When Fe3Pt4Cu2 in C2/m is calculated with DFT-r2SCAN, the 3d orbital population per Fe atom (occupied states) is 6.5, the occupied Fe 3d band centre relative to E_F is -3.57 eV, the 5d orbital population per Pt atom (occupied states) is 9.1, the occupied Pt 5d band centre relative to E_F is -3.75 eV, the 3d orbital population per Cu atom (occupied states) is 9.7 and the occupied Cu 3d band centre relative to E_F is -2.79 eV. When RbPbI3 in Pnma is calculated with r²SCAN+rVV10, the energy separation between the two highest valence bands is 0.00 eV. We ran DFT-r2SCAN on C1 Sb3 Ti5 in P63/mcm, No. 193 and found that its CIELAB lightness L* is 76, its CIE a* is -1, its CIELAB b* is 3 and its chroma in the CIE L*a*b* colour space is 3. When La5 S1 Te5 in C2/m, No. 12 is calculated with r²SCAN+rVV10, the density of states at the Fermi level with spin-orbit coupling is 0.46 per eV per atom. We ran r²SCAN+rVV10 on Ba1 Cd1 P1 Sb1 Yb1 in Cmc21, No. 36 and found that its R(450 nm) is 39 %, its R(550 nm) is 37 %, its R(633 nm) is 34 % and its R(650 nm) is 34 %. We ran DFT-r2SCAN on B2 HoRh and found that its mean Ho Bader volume is 15.1 Å3 and its mean Rh Bader volume is 23.6 Å3. When La1 Pd2 Sn2 in P21/m, No. 11 is calculated with DFT-r2SCAN, the electric field gradient V_zz at La is 3.11 ×10²¹ V/m², the La-site field-gradient asymmetry parameter is 0.16, the size of the La NMR quadrupolar coupling C_Q is 15.5 MHz and the highest pure quadrupole resonance frequency of lanthanum is 3.31 MHz. We ran DFT-r2SCAN on La1 O3 Pd1 in R-3c, No. 167 and found that its Bader partial charge averaged over La sites is 2.16 e, its Bader partial charge averaged over Pd sites is 1.21 e and its Bader partial charge averaged over O sites is -1.12 e.